Calculated properties

Calculations on the initial uptake of bis(cyclopentadienyl)ruthenium after the inhibitor butylphosphonic acid (100 Pa; a layer with a one-molecule gap in each cell wherever it stays, which leaves SiOCH with none) on bare Ru(0001) vs. methylated a-SiO₂ as a SiOCH model (2.8 nm⁻² Si-CH₃, 1.4 nm⁻² OH) (precursor supplied at 10 Pa) with transition-state theory on optB88-vdW//r2SCAN+rVV10 (no better than guessing on published processes) (remark: r2SCAN+rVV10 missed its lab check on sticking probabilities; first steps on ideal surfaces, not a film's selectivity; one patch of a glass that a learned potential made; the slab may have a lower form; this approach missed its lab check on selectivity; uptake on Ru(0001) is rough; uptake on SiOCH may be too low) yield a log10 of the uptake rate on Ru(0001) over that on SiOCH (150 °C) of 0.0 and a log10 of the uptake rate on Ru(0001) over that on SiOCH (250 °C) of -1.0.